Simulation summary

| Crystal | Symmetry | Case | Theory | Remark | Result |
|---|---|---|---|---|---|
| AlN (0001) face with adsorbed fluorine (F/top-layer Al atomic ratio = 0.75) | - | O atom (bonded to C, and to Al of the surface) of intact adsorbed acetylacetone (enol), coverage 1.00 per nm² | PBEsol ΔSCF on r2SCAN+rVV10 geometries | its lab check passed, but had no case like this; the slab has an unscreened polarization field; the slab's own field lowers the top's lines by roughly 0.55 eV against the substrate's; a bond of the surface opens | E_B(O 1s) (adsorbate-free surface E_vac = 0, calibrated to one experimental line) 538.62 eV |
| the reaction Si3H8* + Br* → SiH3SiH2SiH2* + HBr* on Si-terminated hexagonal MoSi2(10-11) | - | - | optB88-vdW//rev-vdW-DF2 | the same calculation in rev-vdW-DF2 missed its lab check; the surface itself rearranges | energy barrier measured from the isolated adsorbed reactants 1.84 eV |
| O interstitial near the m-HfO2(001)/a-SiO2 interface | - | 0.1 Å into the amorphous SiO2 from interface 2, bonded to 2 Si at charge 0, bonded to 2 Si at charge -2 | HISS | one site in one model; includes a wider rearrangement of the stack; the defect moves or rebonds away from this site; its depth differs with its charge; the same calculation in HSE06 missed its lab check | effective correlation energy U_eff at charge state -1 -1.91 eV |
| S impurity at the bcc W Σ5 (210)[001] symmetric tilt GB | - | substituting for W, 1.11 solute atoms per nm² | PBEsol + Landauer transport | the same calculation in r2SCAN missed its lab check on pure metals' clean boundaries; may not be converged | added area-specific resistance vs. the undoped boundary -0.030 fΩ m²; specific resistance 1.30 fΩ m²; average reflection probability R 54.9 %; ballistic Landauer conductance per unit area 0.4216 ×10¹⁵ S/m² |
| transition state of the gas-phase ligand exchange Mo(N(CH3)2)4 + Si2H6 → MoH(N(CH3)2)3 + CH3N(CH3)SiH2SiH3 | - | triplet path, step 1 of 2 | ωB97X-D3(BJ) | - | Mo–N distance (bond broken in the reaction) 2.04 Å; MBO(Mo–N) for the bond broken during the reaction 0.62; Si–H distance (bond broken in the reaction) 1.52 Å; MBO(Si–H) for the bond broken during the reaction 0.70; Mo–H distance (bond formed in the reaction) 2.04 Å; Mayer bond order (MBO) of the Mo–H bond created during the reaction 0.20 |
| ordered ZnSe0.25S0.75 | P-43m | point defect Br_{Se}, an ordered alloy | r2SCAN with HSE06 band edges + a hydrogenic model with r2SCAN's band mass | the host's gap may be too narrow; this method missed its lab check | charge-state transition level (0/+) referenced to the VBM 3.00 eV; donor ionization energy (0/+) 0.03 eV |
| isolated slab with 10 metal-atom layers built from bulk ferroelectric Pca21 HfO2 in the (111) orientation | - | polar axis c, with 1 × (OH⁻ added on the positive face and H⁺ added on the negative face) per 45 Å² cell | PBEsol on r2SCAN+rVV10 geometries | not checked against measurements | surface energy (mean of both faces, relative to the crystal and free H2O at 0 K) 1.0 J/m²; ΔE vs. bulk m-phase (P21/c) and free H2O at 0 K 200.0 meV per cation; energy of the parent bulk crystal relative to the bulk monoclinic (P21/c) phase 60.0 meV per cation; ΔE_rxn per pair of charges added to the faces (clean-slab reference, H2O consumed, exothermic if negative) -3.400 eV |
| reactant adduct in the vapor-phase protolysis step InF3 + HBr → InBrF2 + HF | - | singlet | ωB97X-D3(BJ) | - | H–F distance (bond formed in the reaction) 2.30 Å; Mayer bond order (MBO) of the H–F bond created during the reaction 0.02 |
| amorphous In-Ga-Zn oxide (In:Ga:Zn = 2:3:1) | - | Zn atom (bonded to 4 O; 3.35 Å from the defect) at an O vacancy with one H 5.5 Å away (charge +1; as H on metal; the missing O was bonded to 1 In and 2 Ga; the metals nearest to the vacant site are Ga at 1.8 Å, Ga at 2.1 Å, In at 2.3 Å, Ga at 2.8 Å and Ga at 3.3 Å) | r²SCAN | not checked against measurements; a learned potential made the glass; without the cell's charged background, about 0.2 eV higher per unit of positive charge; with the core hole its sign may differ | initial-state Zn 1s core-level binding energy shift relative to the Zn average in the defect-free film -0.09 eV; initial-state ΔBE(Zn 1s) vs. the same atom without the defect -0.08 eV |
| SiC (silicon carbide) | P63mc | Si-site Mo at the Si-core 30° partial (Shockley type, basal plane), 4H polytype, Burgers vector 1/3⟨1-100⟩, line along ⟨11-20⟩, glide plane (0001), core structure: glide set, with its core atoms paired along the line, one defect per 12.3 Å of line | r²SCAN | this method missed its lab check in Si | binding energy to the dislocation (positive = attractive) at a Fermi level 0.44 eV above the VBM 0.82 eV; binding energy to the dislocation (positive = attractive) at a Fermi level 2.44 eV above the VBM 0.77 eV |
| the reaction TiCp(NH)Cl3* + H* → TiCp(NH)Cl2* + HCl* on N/Ti-terminated TiN(100) | - | - | harmonic transition-state theory on rev-vdW-DF2 | this method missed its lab check on barriers; a reactant or product has no intact minimum | log10 of the forward rate constant in s⁻¹ at 200 °C, per site at unit coverages -5.0; log10 of the forward rate constant in s⁻¹ at 300 °C, per site at unit coverages -1.8; log10 of the forward rate constant in s⁻¹ at 400 °C, per site at unit coverages 0.4 |
| amorphous Ru50Ti50 with one Ru atom replaced by V | - | mean over sites | PBEsol on r2SCAN geometries | not checked against measurements; a learned potential made the glass | formation energy of the substitutional atom, bulk V and Ru references 0.52 eV |
| initially bare tetragonal SrTiO3(001), TiO2-ended, after replacing 5.0 O per nm² by 2 Br each | - | 1.21 nm² cell | rev-vdW-DF2//r2SCAN+rVV10 | a rebuilt layer, which a real surface needn't reach | vacuum-level shift ΔE_vac from the unmodified surface, with the slab-interior potential as reference 0.88 eV |
| ZnO in the flat-layer P6_3/mmc-type hexagonal structure (planarity imposed), 33.3% of cation sites occupied by Mn | - | stress-free, one quasi-random Zn32Mn16O48 cell | GGA-PBEsol | not checked against measurements | unit-cell edge length a 3.473 Å; c-axis lattice constant 4.460 Å |
| Ti3SiC2 (titanium silicon carbide) | P63/mmc | antimony diffusing by the vacancy mechanism, on Si's site, paired with a vacancy of Si | PBEsol on r2SCAN geometries | the same calculation in r2SCAN missed its lab check; diffusion in real samples may be far faster | diffusion activation energy at the equilibrium vacancy concentration, bulk Si reference 3.20 eV |
| GaP (gallium phosphide) | - | point defect Vac_{P}, net spin 0 μB at charge -1 and 1 μB at charge -2 | HISS | one charge is never the lowest (negative U); such values missed their lab check | vertical photoionisation energy for electron release from charge state -2 0.45 eV; vertical transition energy for radiative hole capture, initial charge state -2 2.09 eV |
| surface reaction Si3H8* → SiH3SiHSiH3* + H* on the silicon-terminated (111) face of C54-phase TiSi2 at an initial CH3 coverage of 10.3 per nm² | - | 1.36 nm² cell | harmonic transition-state theory on optB88-vdW//rev-vdW-DF2 | the same calculation in rev-vdW-DF2 missed its lab check on clean surfaces' barriers; the layer has a lower arrangement that the search missed; the surface itself rearranges; the layer rearranges into a lower form than its reference; may include a further rebuilding of the surface; the barrier may be too low, as DFT didn't follow the whole path | log10 of the probability of reaction per impinging gas molecule at 300 °C, provided the layer does not block it -14.6 |
| O_i point defect near the interface of a-Al2O3 on a-In3GaZn2O8 | - | 7.3 Å into the amorphous In3GaZn2O8 from interface 2, bonded to 1 In + 1 O + 1 Zn at charge +2, bonded to 2 In + 2 Zn at charge -2 | HSE | one site in one model | net magnetic moment (spin only) in charge state +2 0.00 Bohr magnetons; shortest bond length of the O atom, to O, charge state +2 1.430 Å; intrinsic atomic orbital (IAO) partial charge of O in charge state +2 -0.53 e |
| amorphous Ga-Zn oxide (Ga:Zn = 5:1) | - | O atom (bonded to 2 Ga and 1 Zn at 1.81 to 2.03 Å), defect-free, quenched sample 6 | r2SCAN with semicore states | such values missed their lab check; a learned potential made the glass; the sign means little, as η is near 1 | ¹⁷O NMR quadrupolar coupling parameter C_Q -5.03 MHz |
| bare (001) face of tetragonal W2N adopting the β-Mo2N structure | - | ordered monolayer of the thiol C10H5F17S (R-SH → RS* + ½ H2, R = 1H,1H,2H,2H-perfluorodecyl), 2.18 molecules per nm², 2 per cell | rev-vdW-DF2 | this kind of calculation missed its lab check; such changes were mostly too negative | work-function modification Δϕ due to the coating -0.48 eV |
| ScAl | Pm-3m | copper diffusing by the vacancy mechanism, on Al's site, paired with a vacancy of Al | r²SCAN | - | net atomic charge of Cu from Bader analysis, lowest-energy state -1.57 e; μ(Cu) in the lowest-energy state 0 Bohr magnetons; ΔV_rel (ground state) -7.2 Å3; d_min(Cu-Sc) in the lowest-energy configuration 2.79 Å; d_min(Cu-Al) in the lowest-energy configuration 3.20 Å |
| HBr on the α-Al2O3(1-102) facet, hydroxylated with 4.1 terminal and 4.1 bridging OH per nm² | - | coverage 0.82 per nm², intact | r2SCAN+rVV10 | at best metastable, as a reacted form is lower in r2SCAN+rVV10 | Bader charge on the adsorbate (net, positive for electron loss) 0.01 e; vacuum energy level shift on adsorption -0.12 eV |
| CH2C(O)CHCHCHCH* → CH2C(O)CHCHCHC* + H* on Pt(111) | - | - | RPBE//rev-vdW-DF2 | - | activation energy from the adsorbed reactant 1.10 eV |
| non-crystalline In-Ga oxide of metal composition In:Ga = 2:1 | - | In atom (bonded to 5 O; 2.67 Å from the defect) at interstitial H (charge +1; as a hydroxyl; nearest metals Ga at 2.5 Å, In at 2.7 Å, In at 2.8 Å, Ga at 3.1 Å and In at 3.1 Å) | HSE06 on r2SCAN geometries | such values missed their lab check, which had only other elements; a learned potential made the glass; includes a lasting rearrangement of the glass | ¹¹⁵In NMR quadrupolar coupling parameter C_Q 269 MHz |